{"formula": "SnGeSi", "sg": "P3m1", "case": "Ga substituting for Sn (next to 3 Ge and 1 Si), 12.5% Ga", "xc": "DFT-r2SCAN", "D(E) averaged from about 0.4 eV below to about 0.4 eV above EF [states/eV per atom]": 0.109}
{"formula": "Sc2O3", "sg": "C2/m", "xc": "MS2", "calculated minimum direct band gap [eV]": 4.453, "expt.": "Sc2O3 (Ia-3): band gap = 5.7 eV"}
{"formula": "Ge3N4", "sg": "P31c, #159", "case": "neutral O_i defect, 28 atoms/cell", "xc": "DFT-r2SCAN", "largest displacement of a host atom [Å]": 0.431}
{"formula": "Pt4InSb", "sg": "C2/m, #12", "xc": "DFT-r2SCAN", "remark": "doubtful: it includes the strain energy of another functional's geometry", "ΔEf [eV per atom]": -0.34}
{"formula": "Y2Sc2InN5", "sg": "Cm", "case": "neutral Y vacancy (site 2 of 2), 30-atom cell, from the pure elements", "xc": "DFT-PBE", "remark": "doubtful: it includes the strain energy of another functional's geometry", "defect formation enthalpy ΔHf [eV]": 8.33}
{"formula": "W2Mo", "sg": "P-3m1, #164", "xc": "DFT (LDA)", "lattice parameter a [Å]": 4.434, "c-axis lattice parameter [Å]": 2.713, "calculated density [g cm⁻³]": 16.67, "mean nearest-neighbour distance [Å]": 2.713, "shortest interatomic distance [Å]": 2.713}
{"formula": "Sn2Si3GeN8", "sg": "Pm, #6", "xc": "DFT-PBEsol", "CBM effective mass [m0]": 0.33}
{"formula": "CsPbBrCl2 perovskite", "sg": "P4/mmm, #123", "xc": "MACE-MPA-0 (machine-learned potential)", "remark": "doubtful: the cell and its end members may not have kept one structure", "energy of mixing ΔE_mix (reference states: CsPbBr3 and CsPbCl3, both in space group Pm-3m) [meV per atom]": 1.251}